1. Cs2Rb3SrBr6 (space group C2/m): r2SCAN+rVV10 volume 43 Å³/atom
2. Ba₃CoMn₂O₉ (space group C2/m): r2SCAN+U shifted to the HSE06 gap refractive index at long wavelengths 2.32, electronic permittivity 5.36, refractive index at 589 nm 2.44, birefringence at long wavelengths 0.171, birefringence at 589 nm 0.215, Abbe number 12
3. Y₂PdGe (space group Amm2): DFT (r2SCAN) bulk modulus 86 GPa
4. Sc3CuGa2 (space group P4/mmm): DFT (r2SCAN) mean Bader basin volume (Sc) 11.9 Å³, mean Bader basin volume (Cu) 22.0 Å³, mean Bader basin volume (Ga) 25.4 Å³
5. C₁₅H₂₀N₂O₂ (space group C2): r2SCAN+rVV10 distance to the next valence band 0.00 eV
6. LaYGa (space group P4/nmm): DFT (r2SCAN) nearest neighbours (Y–Ga) 3.05 Å, nearest neighbours (La–Ga) 3.13 Å
7. Cr₂MnGaN (space group Pmm2): DFT (r2SCAN) quadrupole coupling size (Ga) 5.19 MHz, highest NQR line (Ga) 2.93 MHz, field gradient Vzz (N) 1.31 ×10²¹ V/m², field gradient's asymmetry (N) 0.80, quadrupole coupling size (N) 0.647 MHz, highest NQR line (N) 0.614 MHz
8. Ca₂Au₃Ga₄Al (space group P4̄m2): DFT (r2SCAN) elastic constant (C11) 107 GPa, elastic constant (C12) 54.9 GPa, elastic constant (C13) 75.8 GPa, elastic constant (C33) 132 GPa, elastic constant (C44) 28.4 GPa, elastic constant (C66) 28.2 GPa
9. MgPd₈Te₂ (space group C2/m): DFT (r2SCAN) electrons per atom (filled shells, Pd 4d) 9.4, band centre from the Fermi level (filled shells, Pd 4d) -2.68 eV, electrons per atom (filled shells, Te 5s) 1.7, band centre from the Fermi level (filled shells, Te 5s) -12.39 eV, electrons per atom (filled shells, Te 5p) 4.0, band centre from the Fermi level (filled shells, Te 5p) -4.77 eV
10. MnCo₂ (space group I4/mmm): DFT (r2SCAN) magnetisation 2.35 T, spin polarisation at Fermi level -23 %
11. KTb(C₂O₄)(SO₄)·H₂O (space group P2₁/c): r2SCAN+rVV10 mean electron effective mass 3.90 m_e
12. Ti₂RuGa₃ (space group P6₃/mmc): DFT (r2SCAN) quadrupole coupling size (Ru) 35.4 MHz, highest NQR line (Ru) 10.5 MHz, field gradient Vzz (Ga) -7.82 ×10²¹ V/m², field gradient's asymmetry (Ga) 0.23, quadrupole coupling size (Ga) 32.3 MHz, highest NQR line (Ga) 16.3 MHz
13. PtAuIn (space group Pmc2₁): DFT (r2SCAN) formation energy -0.4 eV/atom
14. Tl₂(HF₂)F (space group Immm): hybrid DFT (HSE06) calculated least direct gap 4.25 eV, calculated band gap with spin-orbit coupling 3.80 eV, calculated least direct gap with spin-orbit coupling 4.08 eV
15. La₂GeBrCl (space group P3m1): r2SCAN+rVV10 electron mass (in the ab plane) 0.34 m_e, electron mass (along c) 0.82 m_e
16. Sr₂CuAu₄Si₃ (space group P4̄m2): DFT (r2SCAN) quadrupole coupling size (Cu) 18.5 MHz, highest NQR line (Cu) 9.24 MHz